1. AuGe7V16O48 (P1): r2SCAN+U bulk modulus 181 GPa
2. SrHf(BO3)2 (R-3): r2SCAN+rVV10 bulk modulus 117 GPa
3. NaW3CN3 (P-3m1): DFT (r2SCAN) bulk modulus 255 GPa
4. Zr5Ge3 (P63/mcm): DFT (r2SCAN) bulk modulus 129 GPa
5. CuBO2 (I-42d): r2SCAN+U bulk modulus 223 GPa
6. Mn9Cu2Al5 (P4mm): DFT (r2SCAN) bulk modulus 76 GPa
7. Li2H4TeO6 (C2/m): r2SCAN+D4 bulk modulus 54 GPa
8. Lu2Mg3O6 (C2/m): DFT (r2SCAN) bulk modulus 125 GPa
9. WCo6Pt (Amm2): DFT (r2SCAN) bulk modulus 224 GPa
10. CuGaAlO4 (P4_122): r2SCAN+U bulk modulus 209 GPa
11. ScHf2CN2 (P4/nmm): DFT (r2SCAN) bulk modulus 248 GPa
12. RuIr2Sn7 (I4/mmm): DFT (r2SCAN) bulk modulus 129 GPa
13. Th4Ge3Bi (Pmmm): r2SCAN+rVV10 bulk modulus 90 GPa
14. CdZnSeS (Pna2_1): DFT (r2SCAN) bulk modulus 63 GPa
15. Hg2SnSiP4 (I-4): DFT (r2SCAN) bulk modulus 74 GPa
16. ErBiS3 (Pnma): r2SCAN+rVV10 bulk modulus 65 GPa
17. Bi2MgS4 (Pnma): DFT (r2SCAN) bulk modulus 40 GPa
18. GdIn11Ge6Te35Se (P1): r2SCAN+rVV10 bulk modulus 12 GPa
19. Ta4W18SbP (P4mm): DFT-PBEsol bulk modulus 265 GPa
20. ScNb3C4 (Cmmm): DFT (r2SCAN) bulk modulus 276 GPa
21. La2Tl5Sn3 (Cmmm): DFT (r2SCAN) bulk modulus 45 GPa
22. Co3NiBe4 (Im-3m): DFT (r2SCAN) bulk modulus 212 GPa
23. Sr12Ag4Te15 (C2/m): DFT (r2SCAN) bulk modulus 32 GPa
24. La2GaAl3 (R-3m): DFT (r2SCAN) bulk modulus 70 GPa
25. CaY14HfON15 (P4/mmm): r2SCAN+rVV10 bulk modulus 173 GPa
26. CuTcO4 (Fd-3m): r2SCAN+U bulk modulus 82 GPa
27. ZnInO(PO4) (Pnma): r2SCAN+rVV10 bulk modulus 139 GPa
28. CsHf8GaSi5Te2 (Amm2): r2SCAN+rVV10 bulk modulus 95 GPa
29. NaTi4W18Bi4 (P4/mmm): DFT (r2SCAN) bulk modulus 99 GPa
30. DyPdCu4 (F-43m): DFT (r2SCAN) bulk modulus 135 GPa
31. EuBi10HfGe12Te36 (C2): r2SCAN+rVV10 bulk modulus 23 GPa
32. Pr32RuBi15Sb15Te (Pm-3m): r2SCAN+rVV10 bulk modulus 58 GPa